Simulation summary

Formula, Symmetry, Theory, Remark, Formation energy [eV per atom], measured
CO2 (carbon dioxide), P3121, MACE-MPA-0 (machine-learned potential), -, -0.91, -
KYSn2O6, I-42m, MACE-MPA-0+D3(BJ) (machine-learned potential), -, -2.31, -
Ga2NSb, P3m1, DFT (LDA), doubtful: it includes the strain energy of another functional's geometry, -0.14, -
Sn2ZnGeO4, Cm, DFT (PBEsol), doubtful: it includes the strain energy of another functional's geometry, -1.18, -
Sn8CuNi, C222, RPBE, doubtful: it includes the strain energy of another functional's geometry, 0.03, -
Sm2Cu9Mn3P7, Pm, DFT (PBE), -, -0.45, -
Sn2SeTe3, P3m1, PET-OMat-S (machine-learned potential), doubtful: it includes the strain energy of another functional's geometry, -0.07, -
Ga2CaAs2, R-3m, PET-MAD-S 1.6 (machine-learned potential), -, -0.77, -
GaMn9Mg2O16, R3m, PBE+U, -, -2.15, -
Zr3HfSe8, P-4m2, DFT (PBE), -, -1.07, -
Pd3YGe, P4mm, PET-MAD-S 1.6 (machine-learned potential), -, -0.79, -
BiAlSr2O6, P4/mmm, SCAN, doubtful: it includes the strain energy of another functional's geometry, -2.42, -
HfZrO4 (HZO), P21, DFT (PBEsol), -, -3.56, -
MoSnLi2O6, R-3, TPSS, doubtful: it includes the strain energy of another functional's geometry, -1.92, -
TaPb2AlO6, Pmm2, DFT (r2SCAN), -, -2.42, -
NiIr2Si6, I4/mmm, DFT (PBE), -, -0.47, -
AlGaAs2, P3m1, DFT (PBE), -, -0.41, -
Al2B3N4P, R3m, DFT (LDA), doubtful: it includes the strain energy of another functional's geometry, -1.03, -
AlPO4, I-4, DFT (PBE), -, -2.63, "AlPO4 (berlinite, P3121): formation enthalpy -1692 kJ/mol (298 K)"
AuBiS2, P3m1, DFT (LDA), doubtful: it includes the strain energy of another functional's geometry, -0.02, -
Mo2Ti, I4/mmm, DFT (r2SCAN), -, -0.15, -
ZnMg3Si4As8, P1, PBE+D3(BJ), doubtful: it includes the strain energy of another functional's geometry, -0.23, -
Cr3Si-type Ta3Si, -, DFT (PBEsol), -, -0.30, Ta3Si (P42/n): formation enthalpy -154 kJ/mol (298 K)
Cd3B2Ge3C2, P-6m2, PET-OMAD-S (machine-learned potential), -, 0.89, -